Computed values

crystal	case	theory	remark	result
gaseous Cr(CO)2	name: dicarbonylchromium	ωB97M-V//ωB97X-D3(BJ)	not checked against measurements; a ground state's spin is unsure; spin-contaminated	vertical electron detachment energy of the anion 0.99 eV
gaseous C2H5Cl	name: chloroethane	CCSD(T)//ωB97X-D3(BJ)	not checked against measurements; not a one-electron transition, so may not be a spectrum's first strong band	vertical electron detachment energy of the weakly bound anionic fragment complex 3.66 eV
gaseous ZnEt2(OMe2)	name: (dimethyl ether)diethylzinc	ωB97M-V//ωB97X-D3(BJ)	not checked against measurements; more diffuse functions might bind the anion more; the ion is at best metastable	vertical electron detachment energy of the weakly bound anionic fragment complex 0.20 eV
gaseous Ga(Me-amd)	name: (N,N'-dimethylacetamidinato)gallium	r2SCAN-D4//ωB97X-D3(BJ)	not checked against measurements; the ion is at best metastable	VDE of the rearranged anion 0.41 eV